Relaxed structures from a DFT study of interstitial Ti in In4AsP3 (P-43m)

They can include metastable forms and reference structures, such as a clean host or a free molecule. Learned potentials proposed many of the starting structures, and made any amorphous part.

A periodic cell (As6In24P18Ti, net moment 2 μB), relaxed in HSE06 with forces of up to 0.16 eV/Å left:
49
Lattice="-5.9341 -5.9341 5.9341 -5.9341 5.9341 5.9341 -5.9341 0 -11.8683" pbc="T T T"
In -7.512 1.488 -7.441
P -8.738 -2.854 -6.086
As -5.878 0.061 -5.976
P -8.93 2.958 -5.95
As -11.886 -0.012 -5.912
As -11.841 -5.818 -5.809
In -7.434 -1.347 -4.461
In -10.359 1.511 -4.448
In -10.415 -4.203 -4.214
P -8.914 0.042 -2.953
P -5.849 2.889 -2.956
P -11.841 2.991 -3.04
P -12.075 -2.843 -2.907
P -2.957 -0.052 -2.945
In -13.33 1.522 -1.644
In -10.389 -1.506 -1.544
In -4.472 -1.549 -1.518
In -7.433 1.524 -1.492
In -10.374 4.404 -1.529
In -7.488 -4.413 -1.397
In -16.339 -1.427 -1.421
P -8.925 -2.908 0.026
As -11.878 0.03 0.034
As -5.94 0 0.006
P -8.878 2.995 -0.003
In -10.282 -4.459 1.52
In -13.306 -1.699 1.508
In -7.445 -1.477 1.533
In -1.531 -1.467 1.49
Ti -13.729 1.487 1.533
In -10.271 1.517 1.508
In -4.444 1.522 1.531
In -7.41 4.428 1.521
P -11.942 2.914 2.886
P -5.996 -2.988 2.982
P -8.889 0.013 3.007
P -3.014 -0.017 2.97
P -5.92 2.994 3.014
P -14.629 -0.207 3.064
In -10.387 -1.488 4.425
In -4.49 -1.532 4.418
In -7.466 -4.46 4.476
In -7.427 1.527 4.459
P -8.948 -2.964 5.927
P -8.917 2.97 5.945
As -11.85 0.022 5.962
In -7.567 -1.446 7.419
In -10.381 1.547 7.468
P -8.966 0.035 8.926

A periodic cell (As6In24P18Ti, charge -2, net moment 2 μB), relaxed in HSE06 with forces of up to 0.10 eV/Å left:
49
Lattice="-5.9341 -5.9341 5.9341 -5.9341 5.9341 5.9341 -5.9341 0 -11.8683" pbc="T T T"
In -10.332 -1.555 -7.36
In -7.476 1.479 -7.44
As -5.883 -0.044 -6.044
P -9.067 2.878 -6.035
As -11.872 -5.795 -5.845
P -8.878 -3.032 -5.844
In -7.428 -1.408 -4.489
In -4.444 1.378 -4.428
In -10.447 1.474 -4.404
In -10.349 -4.719 -3.82
P -5.939 2.855 -3.057
P -12.023 -2.919 -2.971
P -5.893 -2.898 -3.019
P -8.916 0.011 -2.973
P -2.918 -0.021 -2.967
P -11.837 3.025 -2.993
P -14.876 0.038 -2.917
In -10.167 4.817 -1.97
In -10.413 -1.512 -1.593
In -13.376 1.619 -1.58
In -4.412 -1.464 -1.493
In -7.511 1.574 -1.498
In -7.574 -4.094 -1.431
As -11.87 0.05 -0.056
P -9.013 3.09 -0.117
As -5.982 0.025 0
P -9.047 -2.823 0.144
In -13.348 -1.747 1.239
In -7.466 4.408 1.428
In -4.445 1.505 1.531
In -10.27 1.558 1.464
In -7.461 -1.438 1.587
Ti -13.522 1.284 1.7
P -5.977 -2.926 3.041
P -8.952 0.04 3.018
P -2.991 -0.049 2.968
P -5.976 2.98 2.963
P -13.509 -0.49 3.411
In -10.647 -1.375 4.347
In -7.51 -4.389 4.495
In -7.466 1.531 4.457
In -4.554 4.514 4.453
P -9.075 -2.894 5.884
As -5.987 -0.041 5.943
As -11.958 0.178 5.997
P -8.944 2.967 5.967
In -7.588 -1.499 7.422
In -7.424 4.437 7.396
In -10.401 1.542 7.532

A periodic cell (As6In24P18Ti, charge -4), relaxed in HSE06 with forces of up to 0.14 eV/Å left:
49
Lattice="-5.9341 -5.9341 5.9341 -5.9341 5.9341 5.9341 -5.9341 0 -11.8683" pbc="T T T"
As -5.961 0.029 -11.828
In -7.353 1.439 -7.531
In -10.318 -1.552 -7.324
As -5.708 -0.051 -6.167
P -8.974 2.76 -6.112
P -8.821 -3.014 -5.846
In -7.374 -1.285 -4.594
In -10.408 1.497 -4.416
In -4.585 1.435 -4.329
In -10.206 -4.835 -4.049
P -11.868 -2.963 -3.045
P -8.91 0.007 -2.958
P -11.853 3.003 -2.984
P -2.993 -0.035 -2.926
P -14.843 -0.039 -2.847
In -9.907 4.683 -2.028
In -8.196 -3.72 -1.793
In -13.326 1.573 -1.558
In -4.448 -1.586 -1.468
In -10.476 -1.43 -1.505
In -7.448 1.598 -1.549
P -8.916 3.061 -0.102
As -5.982 -0.012 -0.016
As -12.005 -0.012 0.077
P -9.123 -2.784 0.281
In -10.223 1.516 1.396
In -7.443 4.477 1.44
In -14.164 -1.387 1.483
In -4.458 1.457 1.538
In -7.422 -1.464 1.621
Ti -13.329 1.409 1.815
P -11.723 3.118 2.709
P -12.013 -2.891 2.842
P -2.979 -0.089 2.946
P -8.956 -0.004 3.026
P -6.014 2.932 2.951
P -5.945 -2.958 3.082
P -13.165 -0.104 3.569
In -10.601 -1.447 4.444
In -7.521 -4.432 4.487
In -7.483 1.479 4.462
In -4.527 4.374 4.454
P -9.024 -2.949 5.94
As -11.991 0.221 5.949
As -5.989 -0.055 5.975
P -8.97 2.875 5.995
In -7.45 4.356 7.394
In -7.539 -1.546 7.484
In -10.417 1.405 7.593

A periodic cell (As6In24P18Ti, charge -3, net moment 1 μB), relaxed in HSE06 with forces of up to 0.16 eV/Å left:
49
Lattice="-5.9341 -5.9341 5.9341 -5.9341 5.9341 5.9341 -5.9341 0 -11.8683" pbc="T T T"
P -8.914 -0.062 -8.878
In -7.433 1.494 -7.452
In -10.333 -1.56 -7.335
As -5.838 -0.013 -6.041
P -9.032 2.859 -6.023
P -8.825 -3 -5.837
In -7.371 -1.369 -4.464
In -4.49 1.421 -4.359
In -10.428 1.485 -4.383
In -10.315 -4.916 -4.005
P -11.924 -2.994 -3.026
P -2.937 -0.049 -2.98
P -5.977 2.948 -3.032
P -11.825 3.044 -2.971
P -14.858 0.011 -2.888
P -8.915 0.012 -2.941
In -10.106 4.826 -1.935
In -8.157 -3.745 -1.798
In -10.44 -1.513 -1.556
In -13.347 1.611 -1.578
In -4.402 -1.542 -1.51
In -7.498 1.6 -1.496
P -8.981 3.092 -0.098
As -5.961 0.004 -0.035
As -0.076 0.046 0.014
As -11.862 0.066 -0.015
P -9.079 -2.776 0.279
In -13.534 -1.578 1.344
In -7.398 4.455 1.385
In -10.201 1.548 1.476
In -4.44 1.462 1.531
In -7.385 -1.441 1.618
Ti -13.502 1.384 1.678
P -11.796 2.981 2.882
P -5.979 2.95 2.941
P -5.927 -2.97 3.045
P -8.919 -0.006 3.042
P -13.48 -0.308 3.529
In -7.521 -4.409 4.448
In -4.536 4.449 4.439
In -10.562 -1.429 4.459
In -7.463 1.518 4.465
As -12.052 0.231 5.829
P -9.008 -2.94 5.931
As -5.979 -0.042 5.972
P -8.961 2.902 5.993
In -7.458 4.388 7.406
In -7.538 -1.53 7.482
In -10.454 1.403 7.496

A periodic cell (As6In24P18Ti, charge -1, net moment 1 μB), relaxed in HSE06:
49
Lattice="-5.9341 -5.9341 5.9341 -5.9341 5.9341 5.9341 -5.9341 0 -11.8683" pbc="T T T"
In -7.359 1.389 -7.432
In -10.328 4.348 -7.414
As -5.731 -0.216 -6.172
P -8.826 -2.977 -5.955
P -8.876 2.825 -6.009
In -10.587 -4.176 -4.514
In -7.389 -1.344 -4.514
In -4.471 1.386 -4.539
In -10.395 1.482 -4.476
P -11.923 2.951 -3.059
P -12.045 -2.848 -2.969
P -8.924 -0.003 -2.977
P -2.967 -0.034 -3.006
P -5.905 2.833 -3.033
P -9.224 -5.177 -2.656
In -9.883 4.205 -2.032
In -13.328 1.48 -1.622
In -10.346 -1.573 -1.546
In -4.423 -1.53 -1.547
In -7.425 1.488 -1.508
In -7.378 -4.161 -1.302
As -5.945 -0.068 -0.005
As -11.872 -0.039 -0.021
P -8.846 2.967 0.009
P -8.929 -2.845 0.155
In -10.273 1.501 1.419
In -4.444 1.456 1.491
In -7.414 4.402 1.516
In -7.447 -1.436 1.628
Ti -13.48 1.078 1.61
In -13.759 -1.704 1.836
P -2.962 -0.029 2.939
P -11.88 2.965 2.851
P -5.953 -2.995 2.983
P -8.948 0.027 3.027
P -5.921 2.932 2.968
In -7.47 -4.473 4.42
In -10.427 -1.583 4.35
In -4.412 -1.53 4.394
In -7.43 1.489 4.438
P -8.957 -2.999 5.903
As -5.958 -0.076 5.914
As -11.884 -0.017 5.893
P -8.931 2.935 5.901
As -5.93 5.912 5.921
In -7.592 -1.459 7.402
In -10.407 1.496 7.418
In -7.485 4.407 7.395
P -8.992 0.009 8.907

A periodic cell (As6In24P18Ti), relaxed in HSE06 with forces of up to 0.11 eV/Å left:
49
Lattice="-5.9341 -5.9341 5.9341 -5.9341 5.9341 5.9341 -5.9341 0 -11.8683" pbc="T T T"
In -7.485 1.495 -7.465
P -8.736 -2.894 -6.023
P -8.921 2.956 -5.968
As -11.882 -0.009 -5.915
As -5.904 0.071 -5.95
As -11.841 -5.854 -5.831
In -10.368 1.527 -4.454
In -7.476 -1.31 -4.439
In -10.34 -4.291 -4.294
P -11.844 3.003 -3.027
P -11.965 -2.903 -2.945
P -2.976 -0.054 -2.932
P -8.938 0.075 -2.936
P -5.866 2.925 -2.95
In -13.356 1.53 -1.664
In -4.486 -1.553 -1.491
In -10.389 -1.487 -1.524
In -7.439 1.549 -1.491
In -10.395 4.452 -1.524
In -7.539 -4.422 -1.39
In -16.334 -1.451 -1.447
P -8.941 -2.904 0.046
As -5.958 0.011 0.008
As -11.918 0.052 0.047
P -8.899 3.02 -0.021
In -10.305 -4.448 1.538
In -13.37 -1.681 1.541
In -7.434 -1.497 1.537
In -1.537 -1.477 1.499
In -10.248 1.531 1.505
In -4.446 1.513 1.533
In -7.432 4.435 1.523
Ti -13.532 1.556 1.571
P -11.942 2.919 2.867
P -5.978 -3.009 2.975
P -14.719 -0.133 3.021
P -8.886 0.005 2.993
P -3.015 -0.031 2.986
P -5.933 2.989 2.998
In -4.484 -1.556 4.442
In -10.371 -1.487 4.434
In -7.431 1.523 4.449
In -7.464 -4.461 4.469
P -8.935 -2.97 5.936
As -11.874 0.016 5.942
P -8.913 2.956 5.947
In -7.507 -1.485 7.428
In -10.381 1.517 7.452
P -8.949 -0.002 8.907

A periodic cell (As6In24P18Ti, net moment 2 μB), relaxed in HSE06:
49
Lattice="-5.9341 -5.9341 5.9341 -5.9341 5.9341 5.9341 -5.9341 0 -11.8683" pbc="T T T"
In -7.515 1.477 -7.432
P -8.757 -2.829 -6.097
As -5.864 0.053 -5.977
P -8.936 2.942 -5.943
As -11.818 -5.796 -5.799
In -7.432 -1.371 -4.475
In -10.371 1.495 -4.448
In -10.435 -4.136 -4.158
P -8.911 0.025 -2.961
P -11.837 2.986 -3.035
P -12.127 -2.802 -2.882
P -2.932 -0.041 -2.949
P -5.846 2.863 -2.947
In -13.353 1.541 -1.632
In -10.391 -1.508 -1.547
In -4.456 -1.523 -1.526
In -7.439 1.503 -1.485
In -10.359 4.381 -1.517
In -7.476 -4.407 -1.406
In -16.327 -1.414 -1.413
P -8.933 -2.914 0.019
As -11.892 0.023 0.028
As -5.933 -0.001 0.015
P -8.887 2.967 0.015
In -10.276 -4.47 1.522
In -13.28 -1.733 1.498
In -7.454 -1.478 1.526
In -1.508 -1.459 1.476
Ti -13.784 1.444 1.539
In -10.296 1.493 1.521
In -4.437 1.537 1.526
In -7.406 4.416 1.523
P -11.924 2.91 2.91
P -5.999 -2.977 2.973
P -8.891 0.006 3.009
P -3.003 -0.01 2.952
P -5.907 3.002 3.019
P -14.594 -0.256 3.067
In -10.392 -1.49 4.425
In -4.479 -1.515 4.386
In -7.428 1.535 4.446
In -7.447 -4.45 4.482
P -8.947 -2.955 5.919
As -5.954 -0.014 5.936
P -8.913 2.984 5.932
As -11.853 0.021 5.967
In -7.584 -1.419 7.407
In -10.387 1.566 7.456
P -8.977 0.057 8.918

A periodic cell (As6In24P18Ti, net moment 4 μB), relaxed in HSE06:
49
Lattice="-5.9341 -5.9341 5.9341 -5.9341 5.9341 5.9341 -5.9341 0 -11.8683" pbc="T T T"
In -7.461 1.511 -7.421
P -8.948 -2.987 -6
As -11.875 -0.005 -5.916
As -5.937 0.008 -5.935
P -8.927 2.969 -5.938
In -10.478 -4.374 -4.412
In -7.471 -1.429 -4.395
In -10.382 1.529 -4.427
P -2.966 0.012 -2.969
P -8.916 0.059 -2.95
P -11.864 3.001 -2.977
P -11.926 -2.928 -2.939
P -5.933 2.967 -2.945
In -13.38 1.509 -1.597
In -10.339 -1.505 -1.537
In -4.399 -1.48 -1.488
In -7.44 1.528 -1.479
In -10.35 4.444 -1.51
In -7.463 -4.384 -1.365
As -11.871 -0.005 -0.001
As -5.946 -0.005 0.011
As -0.027 -0.004 0.007
P -8.897 2.992 0.011
P -8.946 -2.925 0.058
In -10.387 -4.428 1.527
In -13.39 -1.561 1.521
In -7.437 -1.503 1.537
In -1.532 -1.504 1.513
In -10.299 1.512 1.528
In -4.444 1.517 1.513
Ti -13.419 1.665 1.532
In -7.442 4.423 1.536
P -5.941 -2.974 2.974
P -8.888 -0.005 2.992
P -2.971 0.018 2.963
P -14.822 0.051 2.959
P -11.84 2.945 3.042
P -5.945 2.961 2.99
In -7.451 -4.421 4.432
In -10.367 -1.499 4.429
In -4.445 -1.474 4.403
In -4.442 4.437 4.437
In -7.446 1.511 4.456
P -8.92 -2.972 5.931
As -11.875 -0.019 5.955
P -8.914 2.959 5.956
In -7.479 -1.504 7.43
In -10.38 1.506 7.45
P -8.926 -0.014 8.893

A periodic cell (As6In24P18Ti, charge +4), relaxed in DD-RSH-CAM:
49
Lattice="-5.9341 -5.9341 5.9341 -5.9341 5.9341 5.9341 -5.9341 0 -11.8683" pbc="T T T"
In -7.492 1.493 -7.457
As -5.889 0.064 -5.984
P -8.936 2.95 -5.966
As -11.857 -0.039 -5.912
P -8.807 -3.053 -5.835
In -10.371 1.498 -4.461
In -10.593 -4.406 -4.414
In -7.439 -1.294 -4.428
P -2.969 -0.03 -2.989
P -11.838 3.015 -3.041
P -11.95 -2.91 -2.924
P -8.937 0.061 -2.926
P -5.903 2.951 -2.932
In -13.361 1.521 -1.709
In -10.303 -1.567 -1.564
In -4.346 -1.476 -1.45
In -7.398 1.494 -1.489
In -10.406 4.36 -1.461
In -7.461 -4.401 -1.283
As -5.936 -0.039 -0.007
P -8.826 3.012 -0.03
P -8.943 -2.906 0.081
As -11.919 0.065 0.054
In -10.353 -4.436 1.548
In -13.372 -1.704 1.504
In -1.547 -1.496 1.463
Ti -13.362 1.485 1.494
In -10.149 1.518 1.502
In -4.428 1.487 1.502
In -7.392 4.427 1.549
In -7.399 -1.496 1.557
P -14.753 0.102 2.884
P -11.969 2.881 2.873
P -5.937 -3.013 2.986
P -8.861 -0.008 3.005
P -2.964 -0.031 2.963
P -5.903 2.95 2.968
In -7.491 -4.425 4.426
In -10.346 -1.497 4.432
In -4.49 -1.475 4.361
In -7.38 1.504 4.431
P -8.93 -2.982 5.929
P -8.889 2.919 5.913
As -5.969 5.918 5.89
As -11.837 -0.018 5.959
In -7.496 -1.505 7.403
In -10.363 1.53 7.437
P -8.93 -0.006 8.873
In -10.364 -1.498 10.345

A periodic cell (As6In24P18Ti, charge +3, net moment 1 μB), relaxed in DD-RSH-CAM with forces of up to 0.24 eV/Å left:
49
Lattice="-5.9341 -5.9341 5.9341 -5.9341 5.9341 5.9341 -5.9341 0 -11.8683" pbc="T T T"
In -7.485 1.499 -7.453
As -5.892 0.056 -5.979
P -8.938 2.951 -5.958
P -8.85 -3.008 -5.877
As -11.86 -0.036 -5.917
In -10.376 1.501 -4.452
In -10.577 -4.412 -4.421
In -7.432 -1.315 -4.419
P -2.968 -0.026 -2.983
P -11.848 3.008 -3.022
P -11.935 -2.92 -2.928
P -8.93 0.057 -2.931
P -5.905 2.956 -2.942
In -13.355 1.502 -1.674
In -10.312 -1.547 -1.544
In -4.373 -1.493 -1.478
In -7.398 1.499 -1.489
In -10.388 4.372 -1.47
In -7.443 -4.4 -1.312
As -11.868 0.028 0.017
As -5.928 -0.032 -0.006
P -8.833 2.998 -0.022
P -8.931 -2.919 0.066
In -10.35 -4.433 1.542
In -13.365 -1.671 1.49
In -7.399 -1.499 1.546
In -1.548 -1.504 1.473
Ti -13.398 1.488 1.497
In -10.181 1.511 1.502
In -4.431 1.492 1.501
In -7.4 4.426 1.539
P -14.801 0.056 2.926
P -11.92 2.918 2.911
P -5.932 -3.002 2.987
P -8.856 -0.01 2.997
P -2.964 -0.017 2.958
P -5.912 2.953 2.97
In -7.485 -4.424 4.422
In -10.342 -1.497 4.428
In -4.469 -1.478 4.374
In -7.392 1.502 4.434
P -8.923 -2.979 5.932
P -8.896 2.931 5.911
As -5.979 5.913 5.894
As -11.836 -0.02 5.958
In -7.487 -1.506 7.415
In -10.363 1.528 7.436
P -8.93 -0.004 8.875
In -10.367 -1.498 10.347

A periodic cell (As6In24P18Ti, charge +2, net moment 2 μB), relaxed in DD-RSH-CAM with forces of up to 0.17 eV/Å left:
49
Lattice="-5.9341 -5.9341 5.9341 -5.9341 5.9341 5.9341 -5.9341 0 -11.8683" pbc="T T T"
In -7.472 1.498 -7.457
As -5.903 0.053 -5.961
P -8.916 2.958 -5.956
P -8.875 -2.962 -5.936
As -11.865 -0.016 -5.921
In -10.363 1.506 -4.451
In -10.497 -4.414 -4.431
In -7.448 -1.351 -4.443
P -11.916 -2.945 -2.957
P -2.971 -0.025 -2.973
P -11.851 2.99 -3.016
P -8.915 0.045 -2.944
P -5.905 2.95 -2.946
In -10.329 -1.542 -1.56
In -13.377 1.526 -1.641
In -4.4 -1.5 -1.475
In -7.412 1.509 -1.49
In -10.402 4.404 -1.493
In -7.468 -4.435 -1.339
P -8.924 -2.922 0.045
As -11.849 0.001 -0.005
As -5.933 -0.014 0.004
P -8.861 3.008 -0.026
In -10.341 -4.43 1.533
In -13.372 -1.637 1.516
In -7.411 -1.5 1.535
In -1.534 -1.501 1.489
Ti -13.376 1.502 1.513
In -10.206 1.511 1.494
In -4.426 1.498 1.507
In -7.414 4.425 1.535
P -11.889 2.94 2.941
P -5.944 -3.005 2.972
P -14.816 0.005 2.973
P -8.866 -0.004 2.992
P -2.976 -0.022 2.97
P -5.916 2.956 2.97
In -7.473 -4.435 4.427
In -10.348 -1.499 4.425
In -4.482 -1.5 4.391
In -7.407 1.512 4.438
P -8.918 -2.977 5.927
P -8.896 2.946 5.927
As -5.956 5.917 5.91
As -11.837 -0.018 5.961
In -7.47 -1.51 7.413
In -10.353 1.516 7.444
P -8.913 -0.014 8.885
In -10.362 -1.502 10.352

A periodic cell (As6In24P18Ti, charge +1, net moment 3 μB), relaxed in DD-RSH-CAM:
49
Lattice="-5.9341 -5.9341 5.9341 -5.9341 5.9341 5.9341 -5.9341 0 -11.8683" pbc="T T T"
P -8.902 -0.046 -8.885
In -7.412 1.445 -7.453
In -10.377 -1.523 -7.421
P -8.988 2.849 -6.011
P -8.907 -2.963 -5.926
As -5.92 -0.022 -5.897
As -11.829 5.909 -5.895
In -10.315 -4.428 -4.407
In -7.433 -1.554 -4.407
In -13.343 -1.519 -4.365
In -10.409 1.448 -4.405
In -4.461 1.504 -4.358
In -13.364 4.41 -4.415
P -8.893 -0.015 -2.963
P -11.837 -2.992 -2.929
P -14.835 -0.013 -2.947
P -2.979 -0.017 -2.938
P -11.858 2.956 -2.948
In -4.44 -1.554 -1.492
In -10.382 -1.474 -1.488
In -13.392 1.521 -1.488
In -7.412 1.506 -1.541
In -10.353 4.467 -1.54
In -7.559 -4.302 -1.329
P -8.821 3.045 -0.074
As -11.895 0.009 0.042
As -5.954 -0.022 -0.002
P -8.984 -2.896 0.107
In -13.523 -1.649 1.356
In -10.237 1.635 1.363
In -4.456 1.444 1.549
In -7.422 4.458 1.527
In -7.456 -1.47 1.574
P -5.945 -2.978 2.979
P -11.869 -2.883 2.985
P -14.749 0.007 2.973
Ti -11.867 -0.026 2.976
P -8.991 0.009 2.996
P -11.87 2.878 2.984
P -5.965 2.939 2.963
In -7.396 -4.485 4.436
In -7.491 1.508 4.441
In -4.461 4.415 4.401
In -10.219 -1.647 4.613
As -11.843 0.006 5.929
As -5.978 -0.025 5.926
P -8.815 -3.082 6.043
P -8.901 2.971 5.96
In -10.343 1.516 7.46

A periodic cell (As6In24P18Ti, net moment 2 μB), relaxed in DD-RSH-CAM with forces of up to 0.10 eV/Å left:
49
Lattice="-5.9341 -5.9341 5.9341 -5.9341 5.9341 5.9341 -5.9341 0 -11.8683" pbc="T T T"
In -7.52 1.465 -7.435
P -8.8 -2.863 -6.123
As -5.884 0.037 -5.966
P -8.941 2.936 -5.961
As -11.751 -5.744 -5.754
In -7.468 -1.407 -4.476
In -10.367 1.501 -4.45
In -10.379 -4.055 -4.063
P -8.919 0.024 -2.961
P -11.824 3.001 -3.044
P -12.163 -2.776 -2.86
P -2.916 -0.049 -2.933
P -5.82 2.844 -2.941
In -13.356 1.561 -1.676
In -7.517 -4.426 -1.453
In -10.391 -1.512 -1.543
In -4.452 -1.498 -1.503
In -7.442 1.506 -1.496
In -10.358 4.374 -1.494
In -16.331 -1.402 -1.405
P -8.939 -2.927 0.013
As -11.916 0.016 0.026
As -5.946 0.006 0.025
P -8.879 2.958 0.024
In -10.265 -4.491 1.52
In -13.282 -1.784 1.51
In -7.467 -1.489 1.521
In -1.478 -1.435 1.461
Ti -13.696 1.459 1.526
In -10.302 1.497 1.528
In -4.438 1.539 1.534
In -7.398 4.412 1.524
P -3 -0.018 2.94
P -11.898 2.939 2.933
P -6.007 -2.977 2.967
P -14.646 -0.295 3.013
P -8.894 0.004 3.007
P -5.906 3.004 3.03
In -10.388 -1.491 4.43
In -4.49 -1.509 4.37
In -7.434 1.533 4.448
In -7.418 -4.461 4.5
P -8.946 -2.969 5.915
As -11.873 0.027 5.944
As -5.955 -0.015 5.939
P -8.904 2.997 5.934
In -7.6 -1.417 7.396
In -10.398 1.569 7.44
P -8.991 0.059 8.905

A periodic cell (As6In24P18Ti, charge -2, net moment 2 μB), relaxed in DD-RSH-CAM with forces of up to 0.11 eV/Å left:
49
Lattice="-5.9341 -5.9341 5.9341 -5.9341 5.9341 5.9341 -5.9341 0 -11.8683" pbc="T T T"
In -10.325 -1.554 -7.368
In -7.477 1.483 -7.44
As -5.872 -0.056 -6.066
P -9.082 2.872 -6.04
As -11.852 -5.77 -5.836
P -8.907 -3.04 -5.838
In -7.424 -1.41 -4.501
In -4.443 1.357 -4.423
In -10.452 1.47 -4.395
In -10.352 -4.682 -3.798
P -5.937 2.841 -3.054
P -12.039 -2.902 -2.975
P -5.904 -2.898 -3.006
P -8.906 0.01 -2.978
P -2.905 -0.032 -2.966
P -11.822 3.043 -2.986
P -14.877 0.043 -2.917
In -10.133 4.818 -1.977
In -10.407 -1.514 -1.601
In -13.381 1.638 -1.59
In -4.405 -1.468 -1.495
In -7.517 1.574 -1.491
In -7.618 -4.099 -1.432
As -11.876 0.044 -0.071
P -9.029 3.09 -0.117
As -5.981 0.02 -0.004
P -9.067 -2.817 0.163
In -13.346 -1.77 1.238
In -7.464 4.4 1.42
In -4.442 1.501 1.532
In -10.275 1.551 1.472
In -7.462 -1.436 1.588
Ti -13.499 1.277 1.691
P -5.981 -2.92 3.043
P -8.953 0.039 3.026
P -2.982 -0.049 2.962
P -5.974 2.979 2.962
P -13.472 -0.523 3.435
In -10.652 -1.376 4.35
In -7.509 -4.386 4.497
In -7.465 1.536 4.46
In -4.56 4.52 4.452
P -9.084 -2.893 5.878
As -5.984 -0.042 5.938
As -11.967 0.187 5.995
P -8.94 2.968 5.974
In -7.602 -1.49 7.411
In -7.409 4.445 7.389
In -10.405 1.548 7.536

A periodic cell (As6In24P18Ti, charge -4), relaxed in DD-RSH-CAM with forces of up to 0.10 eV/Å left:
49
Lattice="-5.9341 -5.9341 5.9341 -5.9341 5.9341 5.9341 -5.9341 0 -11.8683" pbc="T T T"
In -7.345 1.435 -7.535
In -10.313 -1.553 -7.318
As -5.699 -0.062 -6.173
P -8.97 2.755 -6.116
As -11.895 -5.896 -5.892
P -8.825 -3.025 -5.838
In -7.377 -1.285 -4.596
In -10.404 1.502 -4.41
In -4.589 1.43 -4.326
In -10.206 -4.838 -4.045
P -11.863 -2.963 -3.051
P -8.908 0.005 -2.953
P -11.845 3.014 -2.975
P -2.996 -0.042 -2.926
P -14.842 -0.041 -2.842
In -9.898 4.685 -2.029
In -8.195 -3.718 -1.788
In -13.324 1.575 -1.56
In -7.45 1.607 -1.554
In -4.451 -1.594 -1.465
In -10.475 -1.433 -1.502
P -8.922 3.067 -0.103
As -5.985 -0.008 -0.021
As -12.009 -0.017 0.081
P -9.125 -2.784 0.291
In -10.218 1.51 1.396
In -7.442 4.482 1.435
In -14.165 -1.389 1.475
In -4.457 1.456 1.539
In -7.417 -1.462 1.624
Ti -13.325 1.411 1.805
P -11.728 3.109 2.709
P -12.019 -2.881 2.827
P -2.976 -0.092 2.948
P -6.016 2.934 2.948
P -8.958 -0.01 3.031
P -5.943 -2.957 3.087
P -13.16 -0.102 3.561
In -10.612 -1.446 4.445
In -7.528 -4.43 4.486
In -7.482 1.478 4.461
In -4.529 4.374 4.456
P -9.031 -2.944 5.937
As -12.002 0.241 5.94
As -5.987 -0.053 5.979
P -8.971 2.869 5.999
In -7.448 4.354 7.393
In -7.542 -1.547 7.484
In -10.419 1.403 7.597

A periodic cell (As6In24P18Ti, charge -3, net moment 1 μB), relaxed in DD-RSH-CAM with forces of up to 0.11 eV/Å left:
49
Lattice="-5.9341 -5.9341 5.9341 -5.9341 5.9341 5.9341 -5.9341 0 -11.8683" pbc="T T T"
P -8.91 -0.064 -8.872
In -7.417 1.494 -7.458
In -10.332 -1.566 -7.336
As -5.827 -0.021 -6.053
P -9.051 2.844 -6.043
P -8.815 -3.003 -5.835
In -7.362 -1.36 -4.453
In -10.43 1.477 -4.384
In -4.512 1.428 -4.349
In -10.306 -4.902 -4.014
P -11.918 -2.987 -3.035
P -2.941 -0.046 -2.985
P -6.003 2.97 -3.046
P -11.802 3.061 -2.974
P -14.857 0.026 -2.888
P -8.913 0.016 -2.936
In -10.065 4.824 -1.934
In -8.17 -3.769 -1.796
In -10.43 -1.519 -1.551
In -13.316 1.616 -1.582
In -4.393 -1.541 -1.509
In -7.495 1.609 -1.497
P -8.987 3.092 -0.093
As -5.961 0.003 -0.04
As -0.075 0.05 0.012
As -11.868 0.051 -0.006
P -9.083 -2.782 0.284
In -13.625 -1.547 1.349
In -7.406 4.447 1.39
In -10.213 1.546 1.479
In -4.442 1.453 1.535
In -7.391 -1.438 1.612
Ti -13.478 1.398 1.654
P -5.981 2.946 2.94
P -11.807 2.985 2.896
P -5.931 -2.971 3.042
P -8.926 -0.009 3.044
P -13.441 -0.31 3.569
In -7.525 -4.411 4.445
In -4.541 4.454 4.428
In -10.558 -1.45 4.458
In -7.463 1.51 4.463
As -12.046 0.214 5.833
P -9.009 -2.947 5.935
As -5.982 -0.051 5.971
P -8.957 2.901 5.993
In -7.454 4.389 7.407
In -7.549 -1.527 7.484
In -10.453 1.41 7.494

A periodic cell (As6In24P18Ti, charge -1, net moment 1 μB), relaxed in DD-RSH-CAM with forces of up to 0.13 eV/Å left:
49
Lattice="-5.9341 -5.9341 5.9341 -5.9341 5.9341 5.9341 -5.9341 0 -11.8683" pbc="T T T"
P -8.869 -0.002 -8.912
In -7.362 1.479 -7.416
As -5.693 -0.15 -6.209
P -8.806 -2.983 -6.011
P -8.859 2.944 -5.984
As -11.864 5.899 -5.904
In -7.325 -1.333 -4.572
In -10.595 -4.118 -4.524
In -10.361 1.511 -4.521
In -4.482 1.468 -4.531
P -8.829 0.05 -3.069
P -2.975 -0.008 -3.029
P -11.944 2.832 -3.013
P -5.931 2.926 -3.04
P -11.995 -2.797 -2.938
In -10.022 4.158 -1.885
In -4.362 -1.542 -1.555
In -10.308 -1.382 -1.591
In -13.285 1.285 -1.566
In -7.38 1.499 -1.518
In -7.386 -4.105 -1.304
As -5.918 -0.092 -0.022
P -8.901 2.836 0.042
P -8.969 -2.796 0.104
As -12.025 -0.35 0.12
In -10.343 1.291 1.385
In -4.434 1.446 1.49
In -7.478 4.361 1.495
In -7.442 -1.459 1.606
Ti -13.481 1.414 1.59
In -13.894 -1.597 1.991
P -11.826 2.958 2.845
P -5.943 2.921 2.947
P -5.953 -3.018 2.971
P -8.924 -0.011 3.048
P -15.06 0.722 3.163
In -4.4 -1.541 4.341
In -7.464 -4.495 4.431
In -10.413 -1.581 4.387
In -7.417 1.475 4.44
In -4.434 4.356 4.43
P -8.942 -3.011 5.912
As -5.922 -0.089 5.9
As -11.944 -0.032 5.876
P -8.911 2.918 5.919
In -7.565 -1.467 7.397
In -10.429 1.468 7.393
In -7.468 4.368 7.459
P -9.014 -0.018 8.88
